Calculated properties

Calculations on the V-In compound V5In (space group Cmmm) with r2SCAN with spin–orbit coupling yield a magnetic anisotropy constant K of 0.14 MJ/m³ and an E_MAE of 0.027 meV per magnetic atom. With r2SCAN meta-GGA, we obtain for the Au-Zn compound Au2Zn (space group P63/mmc) an ε1 at 633 nm of -18 and a dielectric loss factor ε″ at 633 nm wavelength of 11. Calculations on CsTl2(CO3)2 (space group P-1) with r2SCAN meta-GGA yield a Tl 6s partial density of states at the Fermi level per eV per Tl atom of 0.29, a Tl 6p partial density of states at the Fermi level per eV per Tl atom of 0.041, a C 2p partial density of states at the Fermi level per eV per C atom of 0.007 and an O 2p partial density of states at the Fermi level per eV per O atom of 0.14. Calculations on AcS (space group Fm-3m) with r2SCAN+rVV10 yield a plasma frequency ωp of 6.17 eV, a Fermi velocity vF (rms) of 8.87 ×10⁵ m/s and a λ × ρ0 of 12.1 ×10⁻¹⁶ Ω m².